DFT results

At the r²SCAN+rVV10 level, the reaction [C4H12NSi]* + Mo(MeCp)(CO)2(NO) → [C4H12NSi]Mo(MeCp)(CO)(NO)* + CO (Mo(MeCp)(CO)2(NO) = dicarbonyl(methylcyclopentadienyl)(nitrosyl)molybdenum) at a full inhibitor layer of bis(dimethylamino)dimethylsilane (bound by SiMe2(NMe2)2 + H* → SiC4H12N* + C2H7N; 2.1 per nm²) on amorphous SiO2 film surface with an areal OH density of 4.1/nm² (1.45 nm² of surface per supercell) (remark: not checked against measurements; one patch of a glass that a learned potential made; the slab has a lower form) shows a ΔE_rxn (separated reactants → adsorbed products) of 0.64 eV and a ΔE_rxn (separated reactants → separated products) of 0.81 eV.

According to r²SCAN+rVV10, the reaction Ru(acac)3 → C15H20O6Ru* + H* (by C-H scission; Ru(acac)3 = tris(acetylacetonato)ruthenium) at a full inhibitor layer of bis(dimethylamino)dimethylsilane (bound by SiMe2(NMe2)2 → SiC6H17N2* + ½ H2; 1.9 per nm²), less one molecule per cell, on clean Ru(0001) (1.57 nm² of surface per supercell) (remark: not checked against measurements) has a ΔE_rxn (separated reactants → adsorbed products) of -2.43 eV.

According to optB88-vdW//r²SCAN+rVV10, the reaction OH* + BuSH → SBu* + H2O (BuSH = butanethiol) on hydroxylated monoclinic HfO2(-111), with 2.3 terminal OH and 2.3 bridging OH per nm² (1.31 nm² cell) (remark: not checked against measurements) has a ΔE_rxn (separated reactants → adsorbed products) of -1.07 eV, a ΔE_rxn (separated reactants → separated products) of -0.09 eV and a desorption energy E_des of the gas-phase product of 0.98 eV.

According to ωB97M-V//r²SCAN+rVV10, the reaction GeCl4 → GeCl3* + Cl* on Si0.5Ge0.5(100)-(2×1), with one H on each dimer atom (1.22 nm² cell) (remark: not checked against measurements; one random arrangement of the alloy; other bonds change too) has a ΔE_rxn (separated reactants → adsorbed products) of -0.80 eV.

According to r²SCAN+rVV10, the reaction MoCl5 → MoCl4* + Cl* at a full inhibitor layer of benzenethiol (bound by PhSH → C6H5S* + ½ H2; 2.8 per nm²) on pristine TiN(100) (1.78 nm² of surface per supercell) (remark: not checked against measurements; the inhibitors move aside, over an unknown barrier) has a ΔE_rxn (separated reactants → adsorbed products) of -3.32 eV.

At the optB88-vdW//r²SCAN+rVV10 level, the reaction C2H5S* → C2H5* + S* at a full inhibitor layer of diethyl disulfide (bound by Et2S2 → 2 C2H5S*; 2.7 per nm²) on bare W(110) (1.48 nm² cell) (remark: r2SCAN+rVV10 missed its lab check on layers' densities and losses; the products may lie far above their lowest places) shows a reaction energy with products adsorbed of -0.70 eV.

According to r²SCAN+rVV10, the reaction O-H* + MoO2Cl2 → O-MoO2Cl* + HCl at a full inhibitor layer of ethanol (bound by EtOH + OH* → C2H5O* + H2O; 3.4 per nm²) on amorphous MoO3 with 4.1 × 10¹⁴ OH/cm² (model of Mo native oxide) (1.46 nm² of surface per supercell) (remark: not checked against measurements; one patch of a glass that a learned potential made) has a ΔE_rxn (separated reactants → adsorbed products) of 0.08 eV.

According to optB88-vdW//r²SCAN+rVV10, the reaction HfCp(NMe2)3 → Hf(C5H5)(NMe2)2* + NMe2* (HfCp(NMe2)3 = (cyclopentadienyl)tris(dimethylamido)hafnium) at a full inhibitor layer of thiophene (bound by thiophene → C4H3S* + ½ H2; 4.7 per nm²), less one molecule per cell, on bare Cu(111) (1.48 nm² cell) (remark: not checked against measurements; a surface atom is drawn up, over an unknown barrier; the inhibitors move aside, over an unknown barrier) has a ΔE_rxn (separated reactants → adsorbed products) of 0.80 eV.

At the HSE06-D3(BJ)//r²SCAN+rVV10 level, the reaction O-H* + MoCl5 → O-MoCl4* + HCl at a full inhibitor layer of FC6H4NH2 (bound by FC6H4NH2 + OH* → C6H5NF* + H2O; 3.6 per nm²), less one molecule per cell, on amorphous Al2O3 film surface with an areal OH density of 7.2/nm² (1.11 nm² of surface per supercell) (remark: not checked against measurements; one patch of a glass that a learned potential made; other bonds change too; the slab has a lower form) shows a ΔE_rxn (separated reactants → adsorbed products) of -0.86 eV and a ΔE_rxn (separated reactants → separated products) of -1.00 eV.

According to rev-vdW-DF2//r²SCAN+rVV10, the reaction MoO2Cl2 → MoO2Cl2* (between the inhibitors) at a full inhibitor layer of hexanethiol (bound by HexSH → C6H13S* + ½ H2; 5.9 per nm²), less one molecule per cell, on clean Mo(110) (1.54 nm² of surface per supercell) (remark: not checked against measurements; the inhibitors move aside, over an unknown barrier; the reference layer relaxed to a lower form) has a ΔE_rxn (separated reactants → adsorbed products) of -2.99 eV.